compound & case & method & result \\
\hline
TS of the ligand exchange WH(O)Cl$_3$(g) + AlH$_3$(g) → WH$_2$(O)Cl$_2$(g) + AlH$_2$Cl(g) & singlet reaction channel & ωB97X-V & d(Al–Cl) of the forming bond 3.48 Å; Mayer's bond order for the nascent aluminum-chlorine bond 0.03 \\
transition state for gas-phase ligand exchange between RuCl₂(CO)₃ and Al(CH₃)₃ to give Ru(CH₃)Cl(CO)₃ and Al(CH₃)₂Cl & spin multiplicity 1, reaction step 2/2 & ωB97X-V & Al-Cl internuclear distance for the bond formed in going from reactants to products 2.13 Å; Mayer bond order of the Al–Cl bond formed in the reaction 1.09 \\
intermediate of the gas-phase ligand exchange ScCp2Cl + Al(CH3)3 → Sc(CH3)Cp2 + Al(CH3)2Cl & singlet state, old and new bonds both present & ωB97X-D3(BJ) & Al-Cl internuclear distance for the bond formed in going from reactants to products 2.28 Å; Mayer bond order of the Al–Cl bond formed in the reaction 0.58 \\
vapor-phase ligand metathesis of AlH(CH$_3$)$_2$ with TiCl$_4$ giving AlH(CH$_3$)Cl and Ti(CH$_3$)Cl$_3$ & - & ωB97X-D3(BJ) & Al-Cl distance (new bond, first product) 2.10 Å; Mayer bond order (MBO) of the newly formed Al–Cl bond in the first product 1.16; Hirshfeld charge of Al in the first product 0.55 e; distance between the newly bonded Ti and C atoms in the second product 2.01 Å; second-product Mayer bond order for the newly created Ti–C bond 1.20; net charge on Ti in the second product from Hirshfeld population analysis 0.45 e \\